Simulation summary

amorphous In-Ga-Zn oxide (In:Ga:Zn = 1:2:1), O atom (bonded to 2 In and 1 Ga; 2.63 Å from the defect) at interstitial H (charge -1; as H on metal; nearest metals Zn at 1.6 Å, In at 1.9 Å, Ga at 2.8 Å, In at 2.9 Å and In at 2.9 Å) by LAK on r2SCAN geometries (remark: such values missed their lab check; a learned potential made the glass; usually not the lowest form at this charge) → NQCC C_Q for ¹⁷O 3.44 MHz